Computed values

We ran DFT-r2SCAN on an O atom (neighbours Ga at 1.87 Å (which has 4 O), Ga at 2.02 Å (5 O), In at 2.27 Å (6 O); 5.47 Å from the defect) at an O vacancy holding one H (charge 0; as H on metal; the missing O was bonded to 2 In, 1 Ga and 1 Zn; nearest metals Ga at 1.8 Å, Zn at 2.0 Å, In at 2.3 Å, In at 3.6 Å and In at 3.7 Å) in amorphous InGaZnO4 (cooled at 270 K/ps) (remark: not checked against measurements; a learned potential made the glass; this form is never the stable one in HSE06) and found that its ¹⁷O isotropic hyperfine coupling constant is -78.0 MHz, its smallest-magnitude ¹⁷O A-tensor principal component is -68.0 MHz, its oxygen-17 principal hyperfine parameter A of intermediate magnitude is -68.0 MHz and its largest-magnitude principal value of the ¹⁷O hyperfine tensor is -98.0 MHz.